Calculated properties

Formula	Space group	System	Theory	Remark	Formation energy [eV per atom]	experiment
Ni3Pd3Ge2Si2	Cm, monoclinic	-	r²SCAN	-	-0.33	-
KBaAs	F-43m	-	SOGGA	-	-0.71	-
beta-bismuth monoiodide	-	-	r2SCAN+D3(BJ)	-	-0.51	formation enthalpy = -13.33 kcal/mol (298 K)
FeCr3Ta2	R-3m, rhombohedral	-	MACE-MPA-0 (machine-learned potential)	-	-0.12	-
Sn2Ta2S6TeSe	Cm, monoclinic	-	r²SCAN	-	-0.73	-
FeRhMnHf	P-42m, tetragonal	-	SevenNet-l3i5 (machine-learned potential)	-	-0.34	-
Pb7SnTe8	Fm-3m	-	AM05	-	-0.36	-
W2RuPt	P4/mmm	-	HSE06	-	-0.19	-
MnNb2Zr	P4/mmm, tetragonal	-	vdW-DF2	-	-0.01	-
YSc3In2N6	Amm2	-	r²SCAN	-	-1.37	-
Zr4C2SbS	P-6m2, hexagonal	-	vdW-DF	-	-1.17	-
SnNbHf2S8	P2/m, monoclinic	-	MS-PBEl	doubtful: it includes the strain energy of another functional's geometry	-1.04	-
In3P2As	P-4m2, tetragonal	44% unlike-species pairs, P-4m2 ordering	PBEsol	-	-0.21	-
triclinic rubrene (C42H28)	-	-	r2SCAN+rVV10	-	0.00	-
Bi2TlGa	Ama2, orthorhombic	-	r²SCAN	doubtful: it includes the strain energy of another functional's geometry	0.09	-
Ta5Nb3N8	Amm2	-	WC	-	-1.50	-